First-principles data

At the r2SCAN meta-GGA level, Ba3SrIr2O8 in Amm2 shows an atomic volume of 15 A^3/atom. At the r2SCAN+D3(BJ) level, the neutral point defect H(i) in VMo2NbS8 in Cm (24 atoms per supercell, pure elements as reference) shows an E_form of -0.2 eV. At the r2SCAN meta-GGA level, BaPbRu2O6 in P3m1 shows an atomic volume of 15 A^3/atom. At the HSE06 hybrid DFT level, Cs2SrMnBr6 in P-3m1 shows a calculated max. energy gap near E_F of 4.479 eV, a calculated energy gap between occupied and unoccupied states of 4.479 eV and a maximum local spin moment of 4.669 μB. According to HSE06 hybrid DFT, InSiO3 in P-31m has a calculated E_gap of 4.4 eV. At the r2SCAN meta-GGA level, the (11-20) surface of HfAgZn in P-6m2 (4.5 Å film) shows a work function φ of 4.3 eV. At the r2SCAN meta-GGA level, BeZnS2 in Cm shows a calculated E_gap of 3.3 eV. According to MACE-MPA-0 (machine-learned potential), the neutral point defect Pd(Mg) (next to 4 Hf, 2 Mg and 8 Pd) in Mg3HfPd4 in I4/mmm (32 atoms per supercell, pure elements as reference) has an E_form of 0.5 eV. According to GGA-PBEsol, the (10-11) surface of CaZn2Bi2 in P-3m1 (10.4 Å film) has a conduction band minimum below the vacuum level of 3.9 eV. At the GGA-PBEsol level, a (11-20)-oriented surface of Co4NiCu2 in R3m (slab thickness = 3.7 Å) shows an electronic density of states near the Fermi level (within about 0.2 eV) of 1.181 states/eV per atom and a maximum local spin moment of 1.922 μB. At the r2SCAN meta-GGA level, the point defect Fe(Hf) in AlB2-type HfB2 in P6/mmm (1/8 substitution) shows a lattice parameter a of 3.114 Å, a cell parameter along the c axis of 3.439 Å, an average of the 12 shortest interatomic distances from the doping site of 2.466 Å and a relative change in volume per atom of -2.328 %. According to HSE06 hybrid DFT, the neutral point defect v(Pd) (site 2 of 3) in Pd5CuSn2 in Pbam (32 atoms per supercell, pure elements as reference) (remark: doubtful: it includes the strain energy of another functional's geometry) has an E_form of 1.4 eV. According to r2SCAN meta-GGA, LaScBi2O6 in R3 has a calculated max. energy gap near E_F of 3.458 eV and a calculated energy gap between occupied and unoccupied states of 3.458 eV. According to MS-PBEl, the neutral point defect Al(Cu) (next to 4 Al, 1 Cu and 3 Ni) in Ni3Cu3Al2 in R3m (32 atoms/cell) has an electronic density of states near the Fermi level (within about 0.4 eV) of 0.493 states/eV per atom. According to BEEF-vdW, Sr2B4SnPbS12 in P-1 (remark: doubtful: it includes the strain energy of another functional's geometry) has an enthalpy of mixing ΔH_mix from the R-3 end members SrB2PbS6 and SrB2SnS6 of 0.074 meV per atom. At the DFT-LDA level, a thin film exposing the (001) face of MoRu6 (roughly 12 Å in thickness, a {210} face of the cubic parent, outermost ruthenium substituted with cobalt) shows a work function φ of 4.7 eV. According to HSE06 hybrid DFT, the point defect Ni(Ru) in Ru2B3 in P6_3/mmc (1/16 substitution) has an electronic density of states near the Fermi level (within about 0.4 eV) of 0.170 states/eV per atom. According to HSE06 hybrid DFT, a (001)-oriented surface of AuCuSeS3 in P2_1/m (slab thickness = 15.3 Å) has a γ_surf of 0.2 J/m^2. According to SCAN+rVV10, the (100) surface of GaAs in P42/mnm (10.4 Å film) has a calculated E_gap of 1.1 eV. When bulk GaAs (cubic, F-43m) is measured, the band gap is 1.4 eV (298 K). At the r2SCAN meta-GGA level, a thin film exposing the (001) face of Ni4Al (about 7 Å thick, with indium in place of the outermost aluminum) (remark: doubtful: the cells may be in different spin or electronic states, so their differences needn't come from the stated change) shows an electronic density of states near the Fermi level (within about 0.2 eV) of 1.068 states/eV per atom, a spin polarization near the Fermi level of -59.68 % and a maximum local spin moment of 0.552 μB. According to GGA-PBEsol, a (110)-oriented surface of laurite (RuS2) (slab thickness = 7.9 Å) has a conduction band minimum below the vacuum level of 4.7 eV. At the HISS level, a (001)-oriented surface of Fe4Pd4Ni in I4/mmm (slab thickness = 7.2 Å) shows a calculated E_gap of 0.0 eV. According to HSE06 hybrid DFT, the (11-20) surface of ScHfN2 in R-3m (9.5 Å film) has an electronic density of states near the Fermi level (within about 0.2 eV) of 0.348 states/eV per atom. At the r2SCAN+D3(BJ)-ATM level, a (100)-oriented surface of SrLaGaO4 in I4mm (slab thickness = 9.6 Å) shows an E_vac − E_VBM of 4.7 eV. At the HSE06 hybrid DFT level, SiP2O7 in P2_1/c shows a lattice parameter a of 4.305 Å, a unit-cell parameter b of 7.160 Å and a cell parameter along the c axis of 6.299 Å. At the GGA-PBEsol level, a neutral P-on-Al antisite (site 3 of 3) in Ga5Al3P2As6 in Pm (32-atom cell, from the pure elements) (remark: doubtful) shows an E_form of 2.5 eV. According to GGA-PBEsol, the (110) surface of Sc2SbTe in P4/mmm (5.8 Å film) (remark: doubtful) has a work function φ of 3.9 eV. At the optB88-vdW level, the neutral point defect O(i) in rock-salt TaC in Fm-3m (C-rich limit, 32-atom supercell) (remark: doubtful: it includes the strain energy of another functional's geometry) shows an E_form of 1.9 eV. At the r2SCAN meta-GGA level, a thin film exposing the (110) face of PdNi4 (roughly 8 Å in thickness, a {210} face of the cubic parent, outermost nickel substituted with cobalt) shows an electronic density of states near the Fermi level (within about 0.2 eV) of 1.084 states/eV per atom, a spin polarization near the Fermi level of -70.60 % and a maximum local spin moment of 2.177 μB. At the AM05 level, CaBi2O6 in P-31m shows an average electron effective mass of 0.35 m₀. According to HISS, the (110) surface of W5As4 in I4/m (20.3 Å film) has a calculated E_gap of 0.0 eV. According to HSE06 hybrid DFT, Cd substituting for Al (site 1 of 3) in RuCu4Al10 in I4/mmm (1 in 20) has an electronic density of states near the Fermi level (within about 0.4 eV) of 0.310 states/eV per atom.